Simulation summary

Compound & Space group & Functional & Remark & Energy of formation [eV/atom] \\
\hline
hexagonal Ta$_2$SiC & P6$_3$/mmc, #194 & PBEsol & - & -0.61 \\
triclinic HgI$_2$Cl & P1, #1 & r²SCAN & doubtful: it includes the strain energy of another functional's geometry & -0.51 \\
hexagonal ordered Zn$_2$PdGa$_{0.5}$Al$_{0.5}$ & P$\bar{6}$m2, #187 & LAK & doubtful: it includes the strain energy of another functional's geometry & -0.30 \\
MoAs2 & Cmc21 & LDA & doubtful: it includes the strain energy of another functional's geometry & -0.27 \\
tetragonal Zn$_2$NiRh & P4/mmm, #123 & MACE-MPA-0 (machine-learned potential) & - & -0.34 \\
orthorhombic ordered ScAs$_{0.25}$Sb$_{0.75}$ & Cmmm, #65 & mBEEF & - & -1.12 \\
tetragonal ordered Zn$_2$Sn$_{0.5}$Si$_{0.5}$O$_4$ & I$\bar{4}$, #82 & HSE06 & - & -1.78 \\
orthorhombic ordered GeS$_{0.25}$Se$_{0.5}$Te$_{0.25}$ & Cmmm, #65 & PBEsol & - & -0.20 \\
orthorhombic TaHf$_3$CN$_3$ & Pmm2, #25 & HSE06 & doubtful: it includes the strain energy of another functional's geometry & -1.47 \\
cubic RuTaP & F$\bar{4}$3m, #216 & PET-OMat-S (machine-learned potential) & - & -0.47 \\
tetragonal Ca$_2$SrBaSb$_2$O & I4mm, #107 & HSE06 & - & -1.78 \\
triclinic ordered LiSrBr$_{0.5}$Cl$_{2.5}$ & P1, #1 & AM05 & - & -2.37 \\
Zr2AuZn & P4/mmm & TPSS & - & -0.38 \\
rhombohedral GaCuSi$_2$O$_6$ & R32, #155 & SevenNet-0 (machine-learned potential) & - & -1.79 \\
Ti2PdAg & P4/mmm & r²SCAN & - & -0.20 \\
BaAu2P2 & I4/mmm & PBEsol & - & -0.51 \\
tetragonal GaIn$_2$Sc$_2$La & I4/mmm, #139 & LDA & doubtful: it includes the strain energy of another functional's geometry & -0.54 \\
tetragonal Al$_4$NiCuRh$_6$ & I4/mmm, #139 & r²SCAN & - & -0.77 \\
hexagonal Ag$_2$Au$_3$Sr & P6/mmm, #191 & vdW-DF-cx & - & -0.35 \\
hexagonal TiScN & P$\bar{6}$m2, #187 & HSE06 & - & -1.22 \\
monoclinic AgYS$_2$ & P2/m, #10 & r²SCAN & - & -1.58 \\
Ti2RuMoN4 & P-6m2 & r²SCAN & - & -0.81 \\
rhombohedral lead metastannate & R$\bar{3}$, #148 & r²SCAN & - & -1.62 \\
cubic AlFe$_2$Ge & Fm$\bar{3}$m, #225 & LDA & - & -0.37 \\